First-principles data

RuAl (space group Pm-3m), Ni on Al's site at the antiphase boundary on (110), with a shift of 1/2[1-11], after sliding sideways from the ideal structure by RPBE on r2SCAN geometries (remark: not checked against measurements) => segregation energy (on the site nearest the fault plane, negative if bound) -0.235 eV
low-density amorphous structure of InGaZnO4 at 5.53 grams per cubic centimetre, Ga atom (bonded to 5 O; 3.61 Å from the defect) at interstitial H (charge -1; as a hydroxyl; nearest metals Zn at 2.4 Å, Zn at 2.5 Å, Zn at 2.6 Å, In at 3.3 Å and Ga at 3.4 Å) by r2SCAN (remark: not checked against measurements; a learned potential made the glass; it may ionize in a larger cell; metals trap two of the electrons, and in HSE06 such forms are almost never as stable as charge +1; includes a lasting rearrangement of the glass; without the cell's charged background, about 0.2 eV higher per unit of positive charge; with the core hole its sign may differ) => initial-state Ga 1s binding-energy shift (relative to its element's mean in the defect-free film) -0.22 eV, initial-state Ga 1s binding-energy shift (relative to the same atom without the defect) -0.67 eV
ZrCp(NMe2)3 adsorbed on amorphous HfO2 with 6.7 OH per nm², intact molecule, surface coverage 0.84 nm^-2 by r2SCAN+rVV10 (remark: one small patch, and a learned potential made the glass; a bond of the surface opens) => shortest bond from adsorbate N to surface Hf 2.34 Å, shortest bond from adsorbate Zr to surface O 2.14 Å, largest change in Zr-N bond length on adsorption 0.304 Å, largest change in Zr-C bond length on adsorption 0.139 Å, largest change in C-N bond length on adsorption 0.020 Å
bare InN(10-10) surface, reaction Zn (adatom) + In (top layer) → Zn (top layer) + In (adatom) (incorporation of an adatom), surface supercell of 1.61 nm² by r2SCAN+rVV10 => mean length of the Zn atom's bonds to the host (as an adatom) 2.66 Å, mean length of the Zn atom's bonds to the host (in the top layer) 1.97 Å
W(110) with adsorbed WO2(CH3)Cl by rev-vdW-DF2 (remark: some starts fell apart, so it may be short-lived) => longest W-O bond length within the adsorbate 1.92 Å
AlMeCl2 adsorbed on Ru(0001), with a quarter layer of O in hcp hollows (2×2), intact molecule, surface coverage 0.99 nm^-2 by rev-vdW-DF2 (remark: not checked against measurements; counts from the monomer, though the vapour can be largely dimers) => adsorption energy (negative if bound) -2.14 eV
IrAl (space group Pm-3m), randomly placed interstitial N atoms, 6.1 per 100 lattice sites, begun on the site that a DFT search chose by PBEsol (remark: the interstitials may not be on their most stable site; many interstitials left their starting site; a cell changed shape, which a film might not allow; not fully relaxed) => shortest distance from N to the nearest N 2.51 Å, shortest distance from N to the nearest Al 1.79 Å, shortest distance from N to the nearest Ir 1.95 Å, shortest distance from Al to the nearest Al 2.76 Å, shortest distance from Al to the nearest Ir 2.36 Å, shortest distance from Ir to the nearest Ir 2.71 Å
the aqueous cleavage of the Si-N bond of Si(NH2)3-NHSiH3 (a cluster model of silicon nitride) by water (helped by F⁻), 3 further explicit waters, etchant at 1 mol/L, associative path by ωB97M-V/C-PCM//B3LYP-D4 (remark: this method missed its lab check) => Gibbs energy of the reactant complex relative to the separated reactants (25 °C) 32.7 kJ/mol, Gibbs energy of the first transition state relative to the separated reactants (Si-O forms and 2 H transfers, 25 °C) 95.3 kJ/mol, Gibbs energy of the first intermediate relative to the separated reactants (adduct, 25 °C) 28.0 kJ/mol, Gibbs energy of the second transition state relative to the separated reactants (H transfer, 25 °C) 65.4 kJ/mol, Gibbs energy of the second intermediate relative to the separated reactants (adduct, 25 °C) 67.1 kJ/mol, Gibbs energy of the third intermediate relative to the separated reactants (adduct, 25 °C) 61.2 kJ/mol